Computed values

| crystal | symmetry | functional | result |
|---|---|---|---|
| Fe2AlGe | Fm-3m | r²SCAN | plasma energy 4.32 eV; root mean square (RMS) electron velocity on the Fermi surface 3.98 ×10⁵ m/s; figure of merit ρ_0λ 11.2 ×10⁻¹⁶ Ω m² |
| Y5Pd2Au | I4/mcm | r²SCAN | magnetization 0.038 T; Fermi-level spin polarization 3 % |
| BaAgF4 | C2/c | r²SCAN | magnetization 0.12 T |
| Y4C2Bi | Cmcm | r²SCAN | average Y Bader charge 1.63 e; average C Bader charge -2.32 e; average Bi Bader charge -1.81 e |
| Tl2InBr5 | I4mm | r2SCAN+rVV10 | energy separation ΔE to the next valence band 0.00 eV |
| Y2Pd12Ga7 | P-3 | r²SCAN | average QTAIM atomic volume of Y 15.8 Å3; average QTAIM atomic volume of Pd 18.6 Å3; average QTAIM atomic volume of Ga 13.3 Å3 |
| Mg2FePtO6 | R3 | r2SCAN+U | plasma energy 1.27 eV; root mean square (RMS) electron velocity on the Fermi surface 1.29 ×10⁵ m/s; figure of merit ρ_0λ 42.6 ×10⁻¹⁶ Ω m²; ω_p,min 1.09 eV; maximum Drude plasma frequency 1.56 eV; product of bulk resistivity and mean free path (ρ_0λ) along the optimal axis 29.8 ×10⁻¹⁶ Ω m² |
| C28H18Br4CuF2N2O2 | C2 | r2SCAN+rVV10 | shortest Cu–O bond length 1.90 Å |
| Ti8CN4 | R-3m | r²SCAN | unscreened free-electron (Drude) plasma energy 3.29 eV; minimum principal-axis bare plasma energy ħω_p,min 2.88 eV; lowest-energy plasmon 14.67 eV; percentage of solar radiation absorbed by an opaque slab 44 %; light transmittance τ_v of a 10 nm layer 24 %; hyperbolic window width 0.00 eV |
| Mg2Pd8Sb | Immm | r²SCAN | Im ε_inter at ħω = 0.5 eV 67; Im ε_inter at ħω = 0.75 eV 49; Im ε_inter at ħω = 1 eV 38; Im ε_inter at ħω = 1.25 eV 32; Im ε_inter at ħω = 1.5 eV 26; Im ε_inter at ħω = 2 eV 16 |
| KLuP2S6 | P-1 | r²SCAN | volume per atom 23.9 Å³ per atom |
| YScPd4Ga2 | P-6m2 | r²SCAN | single-crystal elastic constant C11 185 GPa; single-crystal elastic constant C12 112 GPa; single-crystal elastic constant C13 88.3 GPa; single-crystal elastic constant C33 171 GPa; single-crystal elastic constant C44 32.4 GPa |
| C5H7Cl2N5 | Pnma | r2SCAN+rVV10 | hole effective mass along the b axis 0.81 m₀; hole effective mass along the c axis 7.6 m₀; effective hole mass parallel to a 37 m₀ |
| CaHgF6 | R-3 | r²SCAN | E_f -2.16 eV per atom |
| Zr2NiIr3Si4 | P-4m2 | r²SCAN | reflectance (λ = 450 nm) 50 %; reflectance (λ = 550 nm) 46 %; reflectance (λ = 633 nm) 52 %; reflectance (λ = 650 nm) 54 % |
| Rb3CeY2Te6 | C2/m | r2SCAN+rVV10 shifted to the HSE06 gap | refractive index at 589 nm normal to the ab plane 2.26; refractive index n along [010] at λ = 589 nm 2.41; index of refraction for a-polarized light (589 nm) 2.41 |